First-principles data

When tetragonal AcZnAsO (P4/nmm, #129) is calculated with PBEsol, the cell volume per atom is 20 Å³/atom.
We ran r²SCAN+D3(BJ) on monoclinic ScBiSe3 (Cm, #8) and found that its cell volume per atom is 26 Å³/atom.